First-principles data

r²SCAN-D4//ωB97X-D3(BJ) predicts that gaseous Ru(OH)2F3 has an energy of the quartet relative to the doublet of 1.3 kJ/mol.